## amorphous form of InGaZnO4, O atom (bonded to 2 In and 2 Zn; 3.19 Å from the defect) at an O vacancy (charge +2; the missing O was bonded to 1 In and 2 Ga; nearest metals Ga at 1.9 Å, Ga at 2.2 Å, In at 2.3 Å, Zn at 2.8 Å and Zn at 2.9 Å)
r²SCAN results
remark: not checked against measurements; a learned potential made the glass; without the cell's charged background, about 0.2 eV higher per unit of positive charge; with the core hole its sign may differ
initial-state O 1s binding-energy shift (relative to its element's mean in the defect-free film): -0.14 eV
initial-state O 1s binding-energy shift (relative to the same atom without the defect): -0.21 eV